DFT results

tetragonal CaPbSe<sub>2</sub> (space group P4/mmm, #123)
functional: DFT-r2SCAN
remark: doubtful
static relative permittivity: 46

hexagonal LuNaO<sub>2</sub> (space group P6<sub>3</sub>/mmc, #194), at 4 gigapascals
functional: DFT-r2SCAN
static relative permittivity: 12

monoclinic O<sub>6</sub>SSb<sub>2</sub> (space group C2/c, #15), under biaxial strain of -2.25% in the (010) plane, other dimensions fixed
functional: DFT-PBEsol
static relative permittivity: 25

tetragonal K<sub>2</sub>O<sub>4</sub>W (space group I-42m, #121)
functional: DFT-PBEsol
static relative permittivity: 4

orthorhombic AgNa<sub>2</sub>O<sub>2</sub>Rb (space group Pnnm, #58)
functional: DFT-r2SCAN
static relative permittivity: 9

trigonal CdI<sub>6</sub>InRb (space group P312, #149)
functional: DFT-r2SCAN
static relative permittivity: 8

orthorhombic InS (space group Pnnm, #58)
functional: DFT-r2SCAN
static relative permittivity: 14

tetragonal AtH<sub>2</sub>Na<sub>3</sub> (space group I4/mmm, #139)
functional: DFT-r2SCAN
static relative permittivity: 10

hexagonal BBaCdFO<sub>3</sub> (space group P-6, #174), at the lattice parameters of BaZnBO<sub>3</sub>F
functional: r2SCAN+D3(BJ)-ATM
static relative permittivity: 12

Cu2SiS3 (space group Cmc21), +2.25% biaxial strain in the (010) plane, other dimensions held
functional: DFT-r2SCAN
static relative permittivity: 10

Li2SiS3 (space group Cmc21)
functional: DFT-r2SCAN
static relative permittivity: 7

cubic CaCoH<sub>6</sub>Li (space group F-43m, #216), (110) biaxial strain, ε = -1%
functional: DFT-r2SCAN
static relative permittivity: 12